DFT results

Crystal; Case; Functional; Remark; Result
subsurface interstitial F under the Al-terminated NiAl(100) surface; the most weakly bound atom of an adsorbed layer of 10.6 F atoms/nm² (7 per cell), with the others left on the surface, most stable site 2.15 to 4.3 Å deep; rev-vdW-DF2; -; "largest F-induced displacement of a host atom (all F atoms in the cell combined) 1.05 Å; substrate distortion energy E_dist per cell from all fluorine atoms combined 2.82 eV"
P adatom on the Si-terminated TaSi₂(101̄2) surface; P areal density 1.0 nm⁻², minimum-energy site; rev-vdW-DF2; -; "Δr_max (host atoms) 0.58 Å; energy cost of distorting the host lattice 0.49 eV"
TS for inward diffusion of H at Pd(111); 15.1×10¹⁴ H atoms/cm² adlayer (9 per cell), weakest-bound atom, others on the surface, between most stable sites at ≤ 2.15 Å and 2.15–4.3 Å depth; rev-vdW-DF2; -; "largest H-induced displacement of a host atom (all H atoms in the cell combined) 0.12 Å; substrate distortion energy E_dist per cell from all hydrogen atoms combined 0.26 eV"
the transition state for diffusion of B into the Si-terminated NbSi2(10-12) surface; 1.0 B atoms/nm², between its most stable site on the surface and that up to 2.15 Å deep; rev-vdW-DF2; the highest saddle may be that of a move along the surface; "Δr_max (host atoms) 0.79 Å; energy cost of distorting the host lattice 0.52 eV"
interstitial O in the subsurface of Si/Ti-terminated Ti₅Si₃(0001); oxygen overlayer of 4.2 atoms/nm² (2 per cell), most loosely bound atom at its most stable interstitial site within a depth of 2.15 Å, others left adsorbed; rev-vdW-DF2; -; "largest O-induced displacement of a host atom (all O atoms in the cell combined) 0.24 Å; substrate distortion energy E_dist per cell from all oxygen atoms combined 0.54 eV"
transition state for diffusion of B into the Al-terminated θ-CuAl2(001) surface; B areal density 1.4 nm⁻², path endpoints: lowest-energy sites on the surface and up to 2.15 Å below it; rev-vdW-DF2; the highest saddle may be that of a move along the surface; "Δr_max (host atoms) 0.69 Å; energy cost of distorting the host lattice 0.53 eV"